DFT results

HSE06 run on Pt9 Y1 Zr2 (P4/mmm) finished: electronic DOS in a window of about ±0.4 eV centered on the Fermi energy = 0.282 states/eV per atom